With WC, we obtain for Zr$_{3}$GaC (#63) a density of states within about 0.4 eV of the Fermi energy of 0.692 states/eV per atom. Calculations on SnPbTe$_{2}$ (#164) ((1+1) SL) with DFT (r2SCAN) yield a density of states within about 0.4 eV of the Fermi energy of 0.116 states/eV per atom. Calculations on MgCd$_{2}$Al (#63) with DFT (PBEsol) (remark: doubtful: the k-mesh, or the interpolation on it, may be too coarse) yield a density of states within about 0.4 eV of the Fermi energy of 0.343 states/eV per atom. Calculations on PdCuTe2Se2 (P2/m) (3 + 3 superlattice) with TASK yield a density of states within about 0.4 eV of the Fermi energy of 0.510 states/eV per atom.